Compound  Symmetry  Case  Method  Computed gap between filled and empty levels [eV]
ordered Hg₀.₇₅Zn₀.₂₅Se₀.₂₅Te₀.₇₅  R3m  Bi on the Te site (BiTe) (next to 4 Hg), 1/12 substitution  hybrid DFT (HSE06)  0.000